DFT results

formula, system, method, remark, quadrupole coupling C_Q of ⁶⁷Zn [MHz], field-gradient asymmetry η
low-density non-crystalline InGaZnO4 (mass density 5.24 g/cm³), "Zn atom (bonded to 3 O; to 4 O without the defect; 3.74 Å from the defect) at an O vacancy holding one H (charge +1; as H on metal; the missing O was bonded to 2 In, 1 Ga and 1 Zn; nearest metals Ga at 1.8 Å, Zn at 2.0 Å, In at 2.5 Å, In at 3.1 Å and In at 3.7 Å)", DFT (r2SCAN), such values missed their lab check; a learned potential made the glass, 54.2, 0.06